First-principles data

monoclinic PbFeGe3O7(OH)2·H2O in P2_1/m, at T = 300 K / r²SCAN+U / heat-capacity-weighted anharmonic linewidth-to-frequency ratio in percent 2.8
K2Hg2TeO6 in C2/m / r2SCAN / mercury electric field gradient (Vzz) 30.5 ×10²¹ V/m² / EFG asymmetry (Hg) 0.36
tetragonal Ta2Co2AlSb in I-42d / HSE06+SOC / thermopower S (undoped, a direction, 600 K) 46 μV K⁻¹
SrIr3Ge2 in P6/mmm / r2SCAN / iridium electric field gradient (Vzz) 10.2 ×10²¹ V/m² / EFG asymmetry (Ir) 0.30